Calculated properties

CaFeC, (100) film, about 12 Å thick (on the ordered crystal's own axes), with Cd for the outermost Ca | v2-sregTM | work function 4.35 eV
YSc₄ (I4/mmm, No. 139), (110) facet, film thickness 9.3 Å | hybrid DFT (HSE06) | work function 2.74 eV
SrIn₂Bi (Pmmn, No. 59), (100) facet, film thickness 4.9 Å | DFT (PBEsol) | work function 3.81 eV
CaNi₄Sb₂ (P4₂/mnm, No. 136), (100) facet, film thickness 11.3 Å | DFT (PBEsol) | work function 3.78 eV
Ca₅Pd₄Ag (P4/mmm, No. 123), (101) facet, film thickness 3.4 Å | DFT (PBEsol) | work function 3.12 eV
Ca₂AgN (Cmcm, No. 63), (001) facet, film thickness 9.8 Å | DFT (r2SCAN) | work function 2.70 eV
MgIrP (Pnma, No. 62), (100) facet, film thickness 12.7 Å | r2SCAN+SOC | work function 4.50 eV
CaBi (P4/mmm, No. 123), (110) facet, film thickness 7.9 Å | DFT (LDA) | work function 3.46 eV
Ni₂AgSi, slab model of the (110) surface, approximately 8 Å thick, indexed in the ordered unit cell, with Cu on the outermost Ag sites | hybrid DFT (HSE06) | work function 4.58 eV
SrAgZn₂In (Imm2, No. 44), (010) facet, film thickness 8.7 Å | DFT (r2SCAN) | work function 3.41 eV
BaPt2Al2 (P4/nmm), (100) surface, 11.1 Å film | HSE03+SOC | work function 3.32 eV
Sr₅MgIn₄ (P4/mmm, No. 123), (110) facet, film thickness 8.6 Å | hybrid DFT (HSE06) | work function 3.19 eV
TaNbCSe₂ (P3m1, No. 156), freestanding sheet, 1-layer-thick film | MS-B86bl (remark: doubtful: the differences between the cells may be largely numerical noise or rounding) | work function 4.92 eV
PtAl4Ge (P4/mmm), (101) surface, 3.4 Å film | hybrid DFT (HSE06) | work function 4.14 eV
MgYGe (I4/mmm, No. 139), (001) facet, film thickness 15.1 Å | WC | work function 2.99 eV
La₂Sc (R32, No. 155), (10-10) facet, film thickness 5.3 Å | HSE12s+SOC | work function 3.04 eV